With HSEsol, we obtain for InYAuAg (F-43m, cubic) a theoretical band gap of 0.00 eV. Calculations on Mo2Si (P-3m1) with vdW-DF2 yield a volume of 15.8 Å³ per atom. Calculations on TaNb2Si6 (C222) with DFT (r2SCAN) yield a volume of 14.5 Å³ per atom. With SevenNet-l3i5 (machine-learned potential), we obtain for BaEu4Y (P4/mmm, tetragonal) (remark: without LO-TO splitting) a highest zone-center phonon of 100 cm⁻¹. Calculations on Hf2TiPt9 (P-3m1) (-1.5% biaxial strain in the (0001) plane) with DFT-PBEsol yield a density of states within about 0.4 eV of the Fermi level of 0.442 states/eV per atom, an energy relative to the unstrained cell of 11.76 meV/atom and a mean in-plane stress, positive in tension of -8.392 GPa. With OFR2, we obtain for NiAs-type beryllium telluride a density of states within about 0.2 eV of the Fermi level of 0.170 states/eV per atom, a mean Fermi velocity of 5.303 10⁵ m/s and an energy relative to the zinc blende structure of 489.4 meV/atom. With DFT-PBEsol, we obtain for GaAl4PAs4 (Imm2) (at 1.5 GPa) a static dielectric constant of 11.7. With vdW-DF-cx, we obtain for GaPSSe3 (P1, triclinic) a volume of 25.0 Å³ per atom.